{"formula": "CuNiVO4", "sg": "Imma", "xc": "r²SCAN+U", "E_f [eV/atom]": -1.65}
{"formula": "K3BaTcSb3F24", "sg": "Pmm2", "case": "(001) surface", "xc": "r2SCAN meta-GGA", "remark": "may be polar", "surface energy per unit area [J/m²]": 0.28}